With DFT-r2SCAN, we obtain for La3Mn2Ge7 [Cmmm] a mean Bader atomic volume of lanthanum of 22.1 Å³, a mean Bader atomic volume of manganese of 14.1 Å³ and a mean Bader atomic volume of germanium of 23.2 Å³. With r2SCAN+rVV10, we obtain for Tl9GdTe6 [I4/m] a mean Bader atomic volume of thallium of 29.3 Å³, a mean Bader atomic volume of gadolinium of 19.1 Å³ and a mean Bader atomic volume of tellurium of 39.5 Å³. Calculations on Ti3PtN [I4/mcm] with DFT-r2SCAN yield a mean Bader atomic volume of titanium of 9.6 Å³, a mean Bader atomic volume of platinum of 28.2 Å³ and a mean Bader atomic volume of nitrogen of 11.1 Å³. Calculations on Rb2LiAg3F12 [R-3] with DFT-r2SCAN yield a mean Bader atomic volume of rubidium of 26.0 Å³, a mean Bader atomic volume of lithium of 3.0 Å³, a mean Bader atomic volume of silver of 13.8 Å³ and a mean Bader atomic volume of fluorine of 14.7 Å³. With DFT-r2SCAN, we obtain for La3YIn [Cmcm] a mean Bader atomic volume of lanthanum of 32.0 Å³, a mean Bader atomic volume of yttrium of 25.1 Å³ and a mean Bader atomic volume of indium of 41.3 Å³. With r2SCAN+U, we obtain for NiMoO4·H2O [C2/c] a mean Bader atomic volume of nickel of 9.0 Å³, a mean Bader atomic volume of molybdenum of 10.8 Å³, a mean Bader atomic volume of oxygen of 16.0 Å³ and a mean Bader atomic volume of hydrogen of 1.9 Å³. Calculations on ordered Rb0.2Na0.8I [C2/m] with r2SCAN+rVV10 yield a mean Bader atomic volume of rubidium of 28.1 Å³, a mean Bader atomic volume of sodium of 10.6 Å³ and a mean Bader atomic volume of iodine of 57.5 Å³. Calculations on Sc5CAs2 [Pbam] with DFT-r2SCAN yield a mean Bader atomic volume of scandium of 12.9 Å³, a mean Bader atomic volume of carbon of 20.1 Å³ and a mean Bader atomic volume of arsenic of 30.0 Å³.